Computed values

formula; case; method; remark; result
monoclinic Ga2O3; tantalum on the gallium site, most stable configuration of each charge state; DD-r2SCAN; "the supercell may bias an open shell's anisotropy; not checked against measurements"; "slope of the formation energy with tensile biaxial strain in the (001) plane (charge +1, Fermi level at the valence band top) -129 meV/%; slope of the formation energy with tensile strain under uniaxial stress along [100] (charge +1, Fermi level at the valence band top) -3 meV/%"
gaseous MnH(CO); name: carbonylhydridomanganese; ωB97M-V//ωB97X-D3(BJ); -; ground-state spin multiplicity 5
wurtzite GaN with Mg on 4.17% of the cation sites and Ti on 4.17% of the cation sites; stress-free, one quasi-random Ga44Mg2Ti2N48 cell; r2SCAN+rVV10; this method missed its lab check; "optical permittivity perpendicular to c 5.48; optical permittivity along c 5.66"
wurtzite ZnO with Be on 50% of the cation sites; stress-free, one quasi-random Zn24Be24O48 cell, uniform polarization reversal through the layered hexagonal structure; r2SCAN+rVV10; -; "mean travel of the anions relative to the cations 1.154 Å; effective charge of an anion over its travel -1.98 e"
non-crystalline InGaZnO4 carrying 6.9 OH per nm² of surface; Cl atom (bonded to B) of intact adsorbed BCl3, at a coverage of 0.86/nm²; PBEsol ΔSCF on r2SCAN+rVV10 geometries; "its lab check passed, but had no case like this; one small patch, and a learned potential made the glass; the surface is metastable, as it has a lower form; a bond of the surface opens"; core-level Cl 2p3/2 binding energy (from the vacuum level of the adsorbate-free surface, calibrated to one measured line) 204.01 eV
hydroxylated (-111)-oriented monoclinic ZrO2 surface with 4.5 × 10¹⁴ bridging OH/cm²; band of the antisymmetric deformation of CH3 bonded to Si (6 modes per cell) at the reacting site after the step O-H* + SiMe3(NMe2) → O-SiMe3* + HNMe2, supercell cross-section 1.3 nm²; rev-vdW-DF2; "such values missed their lab check in r2SCAN+rVV10; the product may have lower forms"; harmonic wavenumber (intensity-weighted mean) 1405 cm-1
wurtzite GaN with B on 4.17% of the cation sites; (0001) film at 0% biaxial strain, one quasi-random Ga46B2N48 cell, lowest unconstrained path found for polarization reversal in 48 formula units; r2SCAN+rVV10; not checked against measurements; switching barrier 115.8 meV per formula unit
a single Ta adatom on Cu(111); unreacted with the surface; r2SCAN+rVV10; this method missed its lab check; binding energy against the free atom (positive if bound) 4.08 eV